Computed values

[r2SCAN+U] Sr3MnTc2O9 [C2/c]: net spin moment = 0.00 μB per atom
[r2SCAN] Au2Bi2YEuCeSrO12 [P1, #1] (remark: the magnetic order is undecided): net spin moment = 0.30 μB per atom
[r2SCAN+U+rVV10] Cu2CaO2 [I4_1/amd, #141]: net spin moment = 0.00 μB per atom
[r2SCAN+rVV10] B2O2S [P6_3/m, #176]: net spin moment = 0.00 μB per atom
[r2SCAN+rVV10] Hg2ZnTe3 [Cc]: net spin moment = 0.00 μB per atom
[HSE06] Mn4CsAsS3 [P4_2/m, #84]: net spin moment = 0.00 μB per atom
[r2SCAN] PtPdMn [Pmm2, #25] (remark: the magnetic order is undecided): net spin moment = 0.00 μB per atom
[r2SCAN+U] W2TiO6 [P3m1, #156]: net spin moment = 0.00 μB per atom
[r2SCAN] Ru2Al2CaSr3O12 [P4_2/nnm, #134]: net spin moment = 0.00 μB per atom
[r2SCAN+rVV10] CsCe(BO3)(CO3) [P2/c]: net spin moment = 0.00 μB per atom
[r2SCAN] AgInSe2O8 [C2/m, #12]: net spin moment = 0.00 μB per atom
[r2SCAN] GaPt3Fe4 [I4/mmm, #139]: net spin moment = 1.60 μB per atom
[r2SCAN] Tl3HgNi4O14 [R-3m]: net spin moment = 0.00 μB per atom
[r2SCAN+rVV10] IrMgAs2Se6 [Pbca, #61]: net spin moment = 0.00 μB per atom
[r2SCANh] Sr27Se20S6 [Fm-3m, #225]: net spin moment = 0.00 μB per atom
[HSEsol] Be4Ge5Sb6Se [F-43m]: net spin moment = 0.00 μB per atom